Computed values

When the reaction MoCl5 → MoCl4* + Cl* at a full inhibitor layer of acetone (bound by acetone → C3H5O* + ½ H2; 4.7 per nm²) on bare W(110) (1.48 nm² cell) is calculated with r2SCAN+rVV10 (remark: an unconfirmed saddle; the inhibitors move aside, over an unknown barrier), the TS bond length of the reacting Mo–Cl pair is 2.49 Å and the TS bond length of the reacting Cl–W pair is 3.03 Å.